First-principles data

[DFT-PBE] tetragonal Cd₂Ta₃Sc₃ in P-4m2, no. 115: density of states within about 0.2 eV of the Fermi energy = 0.772 states/eV per atom